| crystal | symmetry | case | method | result |
|---|---|---|---|---|
| Pd₃CoNb₂ | C2, monoclinic | - | r²SCAN | volume 14.9 Å³/atom |
| CuIrSc₂ | Fm3̄m, cubic | +2.4% biaxial (110) strain at constant perpendicular cell length | MACE-MPA-0 (machine-learned potential) | energy relative to the unstrained cell 15.35 meV/atom; mean in-plane stress, positive in tension 5.666 GPa |